First-principles data

CaCe2S2F4 in I4/mmm by r2SCAN → electric field gradient V$_{zz}$ at Ca 0.36 ×10²¹ V/m², asymmetry parameter of the electric field gradient at Ca 0.21, absolute value of the nuclear quadrupole coupling constant of calcium 0.360 MHz, Ca NQR frequency ν$_{NQR}$ (highest line) 0.077 MHz, electric field gradient V$_{zz}$ at S -2.17 ×10²¹ V/m², asymmetry parameter of the electric field gradient at S 0.10
In2 Se6 Zn3 in R3 by HSE06 → calculated band gap 1.89 eV